Calculated properties

When rhombohedral Rb₆(O₂)Br₄ in R3̄c is calculated with r2SCAN+rVV10, the atomic volume is 34 Å³ per atom. When orthorhombic Ti₃Zn₂B₅ in Cmcm is calculated with DFT-PBE, the B0 is 167 GPa. We ran DFT-r2SCAN on tetragonal V₅Sb₄ in I4/m (nonmagnetic calculation) and found that its ρ is 7.37 g cm⁻³, its cohesive energy per atom is 3.89 eV atom⁻¹ and its density of states at the Fermi level is 0.738 per eV per atom. As measured, LiBeAs (ZrSiS type, P4/nmm) has a density of 3.41 g/cm³ (single crystal). We ran DFT-r2SCAN on rhombohedral LiBeAs in R3̄m and found that its ρ is 3.39 g cm⁻³ and its cohesive energy per atom is 3.29 eV atom⁻¹. We ran DFT-r2SCAN on trigonal CsK₃Se₂ in P3̄m1 and found that its total magnetic moment per atom is 0.0 μB per atom. We ran DFT-HSE06 on orthorhombic LaAsS in Pnma and found that its theoretical energy gap is 0.6 eV. When cubic LiYPtPb in F4̄3m is calculated with DFT-PBE, the theoretical energy gap is 0.0 eV. We ran G0W0 with spin-orbit coupling on rhombohedral (H₃O)₂Sr(SO₄)₂ in R3̄ and found that its theoretical energy gap is 9.7 eV. We ran DFT-PBE on Fe2CrO6 in I212121 and found that its atomic volume is 31 Å³ per atom. When PbF2 (phase not stated) is measured, the formation enthalpy is -664 kJ/mol (298 K). When PbF2 in P4/nmm is calculated with DFT-r2SCAN, the heat of formation is -2.5 eV atom⁻¹. We ran DFT-HSE06 on tetragonal RbNbOCl₄ in P4 and found that its theoretical smallest valence-to-conduction band separation at the same k-point is 3.89 eV. We ran DFT-r2SCAN on CeRhGe3 in I4mm (remark: the magnetic order is undecided) and found that its total magnetic moment per atom is 0.0 μB per atom.